Computed values

When Mg on Si's site next to interstitial O in 4H-SiC (P63mc) (4H polytype, charge -1, spin 1/2, on the quasi-cubic site of Si, about Cs symmetry, nucleus: C with 3 Si at 1.82 to 1.84 Å and 1 Mg at 2.07 Å, 3.17 Å from the atom with the most spin) is calculated with DD-PBE0 on HSE06 geometries, the carbon-13 contact hyperfine coupling is 26.8 MHz, the ¹³C anisotropic hyperfine parameter b (A∥ = a + 2b) is 6.22 MHz and the Voronoi atomic spin population ρ is 0.061 electrons.

We ran r2SCAN on HSE06 geometries on an O(C)-Be(C) pair in diamond (C) (charge +1, spin 1/2, about Cs symmetry, nucleus: C with 4 C at 1.53 to 1.55 Å, 2.42 Å from the atom with the most spin) (remark: in a test radical the isotropic part was over 25% off the all-electron value) and found that its carbon-13 contact hyperfine coupling is 16.1 MHz and its ¹³C anisotropic hyperfine parameter b (A∥ = a + 2b) is 4.76 MHz.